Calculated properties

1. tangeite (CaCuVO4(OH)): HSE06 calculated E_g (direct) 3.82 eV
2. PmCl3 [P63/mmc]: r2SCAN+rVV10 enthalpy of formation -2.56 eV per atom
3. tricalcium silicate [P6_3mc]: r2SCAN+U, scaled to measurement photoluminescence (PL) emission energy of divalent manganese from r2SCAN with a Hubbard U correction 1.78 eV
4. ordered Rb1.5Na0.5WO4 [P-3m1]: r2SCAN+rVV10 total magnetic moment per atom 0.00 Bohr magnetons per atom
5. CuCd2GaTe4 [I-4]: HSE06 calculated E_g (direct) 1.26 eV, calculated E_g^SOC 1.00 eV, density 5.77 g/cc, energy relative to competing phases 12 meV atom⁻¹
6. ordered Sn0.75Ge0.25Te [R3m], interstitial hydrogen atom (H_i): the study of a defect (r2SCAN+rVV10, against HSE06's band edges) ΔE_f of the defect at midgap under optimal growth conditions for its formation 1.48 eV
7. Ba1 Mg1 O6 Sr1 Te1 [F-43m]: HSE06 calculated E_g (direct) 4.24 eV
8. FeCo6Ga3 [P21/m], (001) surface: r2SCAN electron work function 4.55 eV